compound; symmetry; system; method; remark; result
amorphous In-Ga-Zn oxide (In:Ga:Zn = 2:3:1); -; "Ga atom (bonded to 5 O; to 4 O without the defect; 2.47 Å from the defect) at interstitial H (charge +1; as a hydroxyl; nearest metals Ga at 2.4 Å, Ga at 2.5 Å, Ga at 2.9 Å, Ga at 2.9 Å and In at 3.4 Å)"; LAK on r2SCAN geometries; "such values missed their lab check; a learned potential made the glass"; quadrupole coupling C_Q of ⁷¹Ga 10.4 MHz
ZnTe; F-43m; C on Te's site, charge -2, no free-carrier scattering, 1e20 defects/cm³; PBEsol (partly with r2SCAN force constants) + T-matrix and Boltzmann transport; "the same calculation in r2SCAN missed its lab check on dopants that give free carriers; the defect's scattering is probably a little low"; "lattice thermal conductivity at 300 K (free paths limited by boundaries to 20 nm) 2.24 W/(m K); lattice thermal conductivity at 300 K (free paths limited by boundaries to 100 nm) 4.49 W/(m K); lattice thermal conductivity at 300 K (free paths limited by boundaries to 1000 nm) 9.25 W/(m K)"
hexafluoroacetylacetone (enol form) adsorbed on clean Ta(110); -; coverage 0.81 per nm², intact; vdW-DF2; the same calculation in r2SCAN+rVV10 missed its lab check; adsorption energy (negative if bound) -2.86 eV
the reaction SiH3Cl* → SiH2Cl* + H* on Si-terminated IrSi(011) (axes b < a < c) precovered with 5.1 F per nm²; -; 1.57 nm² cell; harmonic transition-state theory on RPBE//rev-vdW-DF2; -; log10 of the backward rate constant in s⁻¹ (300 °C, per site at unit coverages) 4.2
thermal ALD of RuAl on Al-terminated RuAl(100) from Ru(acac)3, then Al(CH3CH(CH2)CH3)3; -; doses: 10 Pa for 2 s then 100 Pa for 10 s, with 5 s purges, acac: acetylacetonate; a mean-field microkinetic model on optB88-vdW//rev-vdW-DF2 (worse than guessing on published processes); "this model missed its lab check; the model has no sink for the precursor's carbon, so any that stays limits growth; saturation is unsure, as dense layers rebuild the surface; no growth of RuAl, with solid C favoured; that may be false, as this functional puts deposition too far uphill; the co-reactant alone keeps depositing its own metal; not yet steady"; "net Al growth per cycle (100 °C) 0.023 atoms/nm²; net Ru growth per cycle (100 °C) 0.025 atoms/nm²"
adsorbate-free Mo (110) facet; -; "C atom (in C5H5; bonded to H and 2 C, and to Mo of the surface) of the adsorbed product of the step CoCp2 → Co(C5H5)* + C5H5*, coverage 0.89 per nm²"; PBEsol ΔSCF on r2SCAN+rVV10 geometries; "its lab check passed, but had no case like this; the product may have lower forms"; core-level C 1s binding energy (from the Fermi level, calibrated to one measured line) 284.17 eV
gaseous ZrI; -; name: zirconium monoiodide; G0W0@ωB97X-D3(BJ)//ωB97X-D3(BJ); "not checked against measurements; a ground state's spin is unsure"; "binding energy of occupied level 1 (counted from the highest, with levels of like energy grouped) 6.9 eV; binding energy of occupied level 2 (counted from the highest, with levels of like energy grouped) 6.9 eV; binding energy of occupied level 3 (counted from the highest, with levels of like energy grouped) 9.4 eV; binding energy of occupied level 4 (counted from the highest, with levels of like energy grouped) 9.6 eV; binding energy of occupied level 5 (counted from the highest, with levels of like energy grouped) 10.3 eV; binding energy of occupied level 6 (counted from the highest, with levels of like energy grouped) 20.0 eV"
(CH3)3CNH2 adsorbed on Ru(0001) precovered with 1.3 hfac per nm²; -; 1.59 nm² cell, hfac: hexafluoroacetylacetonate; rev-vdW-DF2; -; "shortest bond from adsorbate N to surface Ru 2.20 Å; longest C-C bond length within the adsorbate 1.54 Å; C-N bond length within the adsorbate 1.50 Å"